RPBE gives V₂AlC in P6₃/mmc, no. 194 (MAX phase, tensile loading along [10-10] under uniaxial-stress conditions) (remark: the same calculation in r2SCAN missed its lab check) a theoretical tensile strength, taken at the first true-stress peak of 27.9 GPa.